| formula | space group | functional | mean net atomic charge of Na from Bader analysis [e] | mean net atomic charge of Y from Bader analysis [e] | mean net atomic charge of Te from Bader analysis [e] | mean net atomic charge of S from Bader analysis [e] |
|---|---|---|---|---|---|---|
| NaYTeS | R3m | r2SCAN+rVV10 | 0.86 | 1.94 | -1.33 | -1.48 |